Calculated properties

r²SCAN+rVV10 run on layered hexagonal (held flat) ZnO with Na on 16.7% of the cation sites and Ga on 16.7% of the cation sites, stress-free, one quasi-random Zn32Na8Ga8O48 cell finished: mean Zn charge state from Bader partitioning, positive for electron loss = 1.30 e, mean Na charge state from Bader partitioning, positive for electron loss = 0.85 e, mean Ga charge state from Bader partitioning, positive for electron loss = 1.93 e, mean O charge state from Bader partitioning, positive for electron loss = -1.33 e
r²SCAN+rVV10 run on (Li, Al)-codoped ZnO in the rocksalt structure (4.17% and 4.17% of cation sites, respectively), stress-free, one quasi-random Zn44Li2Al2O48 cell finished: mean Zn charge state from Bader partitioning, positive for electron loss = 1.33 e, mean Al charge state from Bader partitioning, positive for electron loss = 2.58 e, mean Li charge state from Bader partitioning, positive for electron loss = 0.90 e, mean O charge state from Bader partitioning, positive for electron loss = -1.37 e